crystal & space group & case & observed & theory & result \\
\hline
ScAlSiO5 & Pbca & - & - & DFT (r2SCAN) & volume per atom 12.6 Å³ per atom \\
CuFeHf$_2$O$_6$ & P2$_1$/c & - & - & r²SCAN+U & volume per atom 12.2 Å³ per atom \\
CoRhPd$_2$ & P$\bar{6}$m2 & - & - & DFT (r2SCAN) & ρ$_{calc}$ 11.23 g cm⁻³; decomposition energy (negative if stable) 109 meV atom⁻¹; E$_{coh}$ per atom 4.50 eV atom⁻¹; DOS at E$_F$ 0.93 per eV per atom \\
W$_3$O$_5$ & Pnnm & - & - & hybrid DFT (HSE06) & calculated smallest direct band-gap energy E$_g$,dir 0.83 eV; ρ$_{calc}$ 10.56 g cm⁻³ \\
NiCoScF$_7$ & P$\bar{1}$ & - & - & r²SCAN+U & net magnetization 0.05 μB per atom \\
ZnIn$_2$GeN$_4$ & Pc & - & - & DFT (r2SCAN) & volume per atom 13.3 Å³ per atom \\
aragonite CaCO3 & Pnma & - & - & an optimally tuned hybrid & calculated VBM–CBM gap 8.28 eV \\
CoBr$_2$ & Pna2$_1$ & - & CoBr2 (P-3m1): ordered moment = 2.86 μB (for Co, 4.2 K) & hybrid DFT (HSE06) & maximum magnetic moment on an individual atom 2.61 μ_B; saturation magnetization 0.00 T; min(E$_{non}$-FM) − E$_{FM}$ -24 meV per magnetic atom \\
BaPt5In2 & Pnnm & - & - & DFT (r2SCAN) & net magnetization 0.00 μB per atom \\
MgInAlO$_4$ & Pnma & - & - & DFT (r2SCAN) & formation energy -2.62 eV atom⁻¹ \\
CdCN$_2$ & R$\bar{3}$m & - & - & AFQMC on cohesion (against r²SCAN) & ΔE$_{coh}$ (AFQMC − DFT) -0.07 eV atom⁻¹ \\
TlCuSiTe3 & P2221 & - & - & r²SCAN+rVV10 & bulk modulus B$_0$ 41 GPa \\
Zr4TaB2 & Pm & - & - & DFT (r2SCAN) & volume per atom 17.0 Å³ per atom \\
SrCr$_3$Si & Pmmn & - & - & DFT (r2SCAN) & ρ$_{calc}$ 4.81 g cm⁻³; decomposition energy (negative if stable) 43 meV atom⁻¹; E$_{coh}$ per atom 3.56 eV atom⁻¹; DOS at E$_F$ 0.15 per eV per atom \\
CaMgFeTe$_3$ & P$\bar{1}$ & - & - & DFT (r2SCAN) & net magnetization 0.00 μB per atom \\
Ca$_2$CrH$_6$ & Fm$\bar{3}$m & - & - & DFT (r2SCAN) & ρ$_{calc}$ 2.47 g cm⁻³; decomposition energy (negative if stable) 8 meV atom⁻¹; E$_{coh}$ per atom 2.88 eV atom⁻¹; DOS at E$_F$ 0.24 per eV per atom \\
Ni$_2$Cu$_3$ & R$\bar{3}$m & u: 8.5, double counting: following, bands: pbesol, kelvin: 600 & - & PBEsol+DMFT at 600 K with U = 8.5 eV & share of the density of states projected onto magnetic ions at the poorer gap edge in dynamical mean-field theory (0 if there is no gap or a wide band sets it) 0.00 % \\
K$_2$Ba$_3$Nb$_2$Re$_2$O$_{13}$ & Cmcm & - & - & hybrid DFT (HSE06) & calculated VBM–CBM gap 1.07 eV \\
cubic SrVO$_3$ & - & - & - & constrained RPA (on r²SCAN's bands without spin) & J$_H$ (cRPA, frontier d bands) 0.44 eV; energy cost of moving an electron between two ions divided by the hopping broadening of its orbitals 1.05; U/W (cRPA, frontier d bands) 1.47; constrained-RPA on-site interaction U for the frontier d manifold 3.7 eV \\
BaMnTaN3 & Pnma & - & - & DFT (r2SCAN) & maximum magnetic moment on an individual atom 3.86 μ_B; saturation magnetization 0.00 T; min(E$_{non}$-FM) − E$_{FM}$ -98 meV per magnetic atom \\
MgZrS$_3$ & R$\bar{3}$ & - & - & DFT (r2SCAN) & calculated smallest direct band-gap energy E$_g$,dir 2.23 eV \\
BaFe$_2$TiO$_6$ & P3m1 & - & - & r²SCAN+U & formation energy -2.52 eV atom⁻¹ \\
Ba4Mn2Hf2O11 & P42/mmc & - & - & DFT (r2SCAN) & maximum magnetic moment on an individual atom 3.29 μ_B; saturation magnetization 0.00 T; min(E$_{non}$-FM) − E$_{FM}$ -16 meV per magnetic atom \\
Fe$_4$Ni$_2$Pt & P4/mmm & - & - & DFT (r2SCAN) & net magnetization 1.93 μB per atom \\